Formula  System  Theory  Shortest bond from adsorbate C to surface Zr [Å]  Maximum change in C–H bond length upon adsorption [Å]
CH3 adsorbed on hydroxylated monoclinic ZrO2(-111), with 4.5 bridging OH per nm²  coverage 0.75 per nm², intact  r2SCAN+rVV10  2.86  0.005